Compound, System, Method, Remark, "Log10 of the net rate per site in s⁻¹, ignoring competing reactions (150 °C)", "Log10 of the net rate per site in s⁻¹, ignoring competing reactions (250 °C)", "Log10 of the net rate per site in s⁻¹, ignoring competing reactions (350 °C)"
amorphous SiO2 film surface with an areal OH density of 4.1/nm², "reaction [C5H12O2Si]H* + RuO4 → [C5H12O2Si]ORuO2(OH)* at a full inhibitor layer of trimethoxy(propyl)silane (bound by Si(nPr)(OMe)3 + H* → SiC5H13O2* + CH4O; 2.8 per nm²), cell footprint 1.45 nm², gas pressure set to 10 Pa", transition-state theory on HSE06-D3(BJ)//r2SCAN+rVV10, "not checked against measurements; an unconfirmed saddle; one patch of a glass that a learned potential made; the product can fall back, so it assumes a further step that takes 1 s; the slab has a lower form; with estimated vibrations", -3.2, -2.3, -1.7